Computed values

InPb<sub>4</sub>Te<sub>5</sub> [I4/mmm, #139], (100) facet, 6.8 Å film; PBEsol; mean distance to the nearest neighbour: 3.015 Å; distance between the film's outermost nuclei: 4.487 Å; shortest distance between two atoms: 2.925 Å
wurtzite InAs [P63mc], (10-10) surface, 3.7 Å film; PBEsol; mean distance to the nearest neighbour: 2.600 Å; distance between the film's outermost nuclei: 2.030 Å; shortest distance between two atoms: 2.600 Å